First-principles data

According to GW (G0W0 from LDA), orthorhombic InI (space group Cmcm, orthorhombic) has a calculated band gap of 2.02 eV.
At the GGA-PBEsol level, tetragonal ordered ZnS₀.₅Se₀.₅ (space group P-4m2, tetragonal) shows a calculated band gap of 1.35 eV.